Computed values

1. Pb2SnHgSe4 in P2/m, No. 10: r2SCAN formation energy -0.4 eV per atom
2. Ta6PdAu in P4/mmm, No. 123: EAM (force field) average volume per atom 18 Å3/atom
3. Sn3Ge in I-42d, No. 122: r2SCAN DOS near EF (about ±0.2 eV) 0.480 states/eV per atom
4. L21 MnRu2Sb: HISS magnetic moment 1.1 μ_B/atom
5. Nb2BiN6 in C2/m: OFR2 DOS near EF (about ±0.2 eV) 0.910 states/eV per atom
6. AgAu7CuSn2 in Cm, No. 8: HSE06 calculated bandgap energy 0.0 eV
7. Al7Sb5As2 in R3m, +2% biaxial strain in the (0001) plane: HSE06 calculated min. direct gap 1.018 eV
8. Ni2GeO4 in Fd-3m, No. 227: PBEsol magnetic moment 0.6 μ_B/atom